Simulation summary

## α-quartz SiO₂, N-N pair (N_O–N_O), charge -1, spin 1/2, about C1 symmetry, nucleus: O with 2 Si at 1.60 to 1.64 Å, 5.05 Å from the atom with the most spin
HSE06 results
remark: HSE06, which gave the structure, may spread the hole too far
Fermi contact hyperfine coupling a_iso of ¹⁷O: -4.77 MHz
b(¹⁷O) in A∥ = a + 2b: -0.98 MHz
¹⁷O CQ: -5.32 MHz
quadrupole asymmetry parameter: 0.19
N↑ − N↓ in the atom's Voronoi cell: 0.006 electrons
Ns↑ − Ns↓ in the atom's PAW sphere: 0.001 electrons

## α-Al₂O₃, native O interstitial (Oᵢ), charge +1, spin 1/2, about C1 symmetry, nucleus: O with 4 Al at 1.87 to 1.99 Å, 2.34 Å from the atom with the most spin
HSE06 results
Fermi contact hyperfine coupling a_iso of ¹⁷O: -7.03 MHz
b(¹⁷O) in A∥ = a + 2b: -6.89 MHz
¹⁷O CQ: 2.02 MHz
quadrupole asymmetry parameter: 0.67
N↑ − N↓ in the atom's Voronoi cell: 0.036 electrons
Ns↑ − Ns↓ in the atom's PAW sphere: 0.001 electrons

## monoclinic ZrO₂ [P2₁/c, no. 14], Cu substituting for Zr (Cu_Zr), charge -2, spin 1/2, about C1 symmetry, nucleus: O with 1 Cu at 2.10 Å and 3 Zr at 2.14 to 2.26 Å, 2.1 Å from the atom with the most spin
HSE06 results
Fermi contact hyperfine coupling a_iso of ¹⁷O: -40.9 MHz
b(¹⁷O) in A∥ = a + 2b: -11.8 MHz
¹⁷O CQ: -1.60 MHz
quadrupole asymmetry parameter: 0.27
N↑ − N↓ in the atom's Voronoi cell: 0.065 electrons
Ns↑ − Ns↓ in the atom's PAW sphere: 0.005 electrons

## monoclinic HfO₂ [P2₁/c, no. 14], As substituting for Hf (As_Hf), charge -2, spin 1/2, about C1 symmetry, nucleus: O with 3 Hf at 2.05 to 2.14 Å, 2.37 Å from the atom with the most spin
DD-PBE0 on HSE06 geometries results
remark: this charge is never the stable one
Fermi contact hyperfine coupling a_iso of ¹⁷O: -26.2 MHz
b(¹⁷O) in A∥ = a + 2b: -5.27 MHz
¹⁷O CQ: 0.84 MHz
N↑ − N↓ in the atom's Voronoi cell: 0.045 electrons

## HfSiO₄ [I4₁/amd, no. 141], Si-site vacancy (V_Si), charge -2, spin 1, about C2 symmetry, nucleus: O with 1 Si at 1.62 Å and 2 Hf at 2.25 to 2.27 Å, 2.22 Å from the atom with the most spin, mean of 2 alike
PBEsol on HSE06 geometries results
remark: this charge is never the stable one
Fermi contact hyperfine coupling a_iso of ¹⁷O: -34.7 MHz
b(¹⁷O) in A∥ = a + 2b: -8.19 MHz
¹⁷O CQ: -3.97 MHz
N↑ − N↓ in the atom's Voronoi cell: 0.104 electrons

## InGaZnO₄ [P2/m, no. 10], Li substituting for Zn (Li_Zn), Ga and Zn ordered in rows, charge 0, spin 1/2, about C1 symmetry, nucleus: O with 1 Li at 1.95 Å and 3 In at 2.13 to 2.14 Å, 2.84 Å from the atom with the most spin
r2SCAN on HSE06 geometries results
remark: in a test radical the isotropic part was over 25% off the all-electron value
Fermi contact hyperfine coupling a_iso of ¹⁷O: -8.34 MHz
b(¹⁷O) in A∥ = a + 2b: -8.90 MHz

## wurtzite ZnO [P63mc], C on O's site, charge 0, spin 1, about C1 symmetry, nucleus: O with 4 Zn at 1.97 to 2.00 Å, 3.18 Å from the atom with the most spin, mean of 2 alike
HSE06 results
Fermi contact hyperfine coupling a_iso of ¹⁷O: -10.6 MHz
b(¹⁷O) in A∥ = a + 2b: -3.53 MHz
N↑ − N↓ in the atom's Voronoi cell: 0.042 electrons
Ns↑ − Ns↓ in the atom's PAW sphere: 0.003 electrons
site-projected net spin of p character (PAW sphere): 0.035 electrons

## c-In₂O₃, Ga substituting for In (Ga_In), charge +1, spin 1/2, on the In site with 6 O at a mean 2.18 Å, about C1 symmetry, nucleus: O with 4 In at 2.12 to 2.32 Å, 2.69 Å from the atom with the most spin
HSE06 results
Fermi contact hyperfine coupling a_iso of ¹⁷O: -15.3 MHz
b(¹⁷O) in A∥ = a + 2b: -21.6 MHz
¹⁷O CQ: -2.30 MHz
quadrupole asymmetry parameter: 0.20
N↑ − N↓ in the atom's Voronoi cell: 0.124 electrons
Ns↑ − Ns↓ in the atom's PAW sphere: 0.003 electrons